First-principles data

According to PBEsol on rescaled r2SCAN geometries, an unsupported (110) film with a thickness of 0.45 nm, made of tetragonal MoSi2 [I4/mmm] (2 atomic layers) has a DOS at EF of 0.655 states/(eV atom). According to DFT (PBEsol), a freestanding 0.48-nm-diameter nanowire oriented along the [100] direction of cubic Co [Fm-3m] (6 atoms per repeat) has a DOS at EF of 1.18 states/(eV atom). According to PBEsol on rescaled r2SCAN geometries, an unsupported (100) film with a thickness of 0.72 nm, made of cubic Cu [Fm-3m] (4 atomic layers) has a DOS at EF of 0.340 states/(eV atom). At the PBEsol on rescaled r2SCAN geometries level, an unsupported (110) film with a thickness of 2.95 nm, made of cubic RuAl [Pm-3m] (14 atomic layers, with 7.9 N atoms/nm² adsorbed in an ordered layer on the top face) (remark: functionals differ widely on its moments) shows a density of states at the Fermi energy per conductor atom of 0.822 states/(eV atom). According to r2SCAN meta-GGA, an unsupported (110) film with a thickness of 2.32 nm, made of cubic Ir [Fm-3m] (17 atomic layers) has a DOS at EF of 1.04 states/(eV atom). According to r2SCAN meta-GGA, an unsupported (100) film with a thickness of 1.86 nm, made of cubic Au [Fm-3m] (9 atomic layers) has a DOS at EF of 0.268 states/(eV atom). At the r2SCAN on PBEsol geometries level, randomly located ruthenium vacancy defects (V_Ru) in orthorhombic Ru2Si [Pnma] (6.2 per 100 lattice sites, or 9% of the Ru sites) shows a DOS at EF of 0.75 states/(eV atom). At the PBEsol on rescaled r2SCAN geometries level, an unsupported (110) film with a thickness of 0.94 nm, made of cubic Ta [Im-3m] (4 atomic layers) shows a DOS at EF of 1.26 states/(eV atom). At the r2SCAN on PBEsol geometries level, randomly distributed O_N substitutional defects in tetragonal W2N [I41/amd] (3.1 per 100 lattice sites, or 9% of the N sites) shows a DOS at EF of 0.53 states/(eV atom). At the PBEsol + non-self-consistent spin-orbit coupling on rescaled r2SCAN geometries level, an unsupported (100) film with a thickness of 0.75 nm, made of cubic IrAl [Pm-3m] (5 atomic layers, both faces Al-terminated) (remark: run without spin, though it may be magnetic) shows a DOS at EF of 0.802 states/(eV atom). According to RPBE on rescaled r2SCAN geometries, a free-standing 2.9 nm thick (110) film of Mo [Im-3m] (13 atomic layers, with 7.1 H atoms/nm² adsorbed in an ordered layer on the top face) has a density of states at the Fermi energy per conductor atom of 0.712 states/(eV atom). According to LDA on PBEsol geometries, randomly located silicon vacancy defects (V_Si) in hexagonal VSi2 [P6222] (3.2 per 100 lattice sites, or 5% of the Si sites) has a DOS at EF of 0.50 states/(eV atom).